tetragonal Rb2SeF4Br2 (I4/mmm, No. 139) by MS2 (remark: doubtful) => harmonic mean of the directional hole effective masses 0.746 mₑ
monoclinic Mg2CdS3 (Cc, No. 9), on the lattice of Mg2ZnS3 by AM05+U => calculated band-gap energy 2.8 eV
rhombohedral CdGa4Sb4Te (R3m, No. 160), on the lattice of CdGa4Bi4Te by PBEsol (remark: without LO-TO splitting) => ω_max(Γ) 193 1/cm
monoclinic Nb5Co (P2/m, No. 10) by LDA => electronic density of states near the Fermi level (within about 0.4 eV) 1.035 states/eV per atom
tetragonal Hf2Si (I4/mcm, No. 140) by PET-OMat-S (machine-learned potential) => cell volume per atom 19 Å^3/atom
Cd4MnSe2Te3 (Imm2) by PBEsol (remark: not the ground state; without LO-TO splitting) => ω_max(Γ) 196 1/cm
orthorhombic NbAuZn2 (Cmmm, No. 65) by MACE-MPA-0 (machine-learned potential) (remark: doubtful: it relaxed to a cell whose proportions differ from the given one's by over 8%) => cell volume per atom 16 Å^3/atom
tetragonal MnPd8 (I4/mmm, No. 139) by PBEsol => electronic density of states near the Fermi level (within about 0.2 eV) 1.390 states/eV per atom, spin polarisation of the electronic states near the Fermi level 13.74 %, polycrystalline shear modulus in the Voigt-Reuss-Hill approximation 63.77 GPa, isotropic Young's modulus in the Voigt–Reuss–Hill (VRH) scheme 172.3 GPa, C11 300.1 GPa, C12 107.8 GPa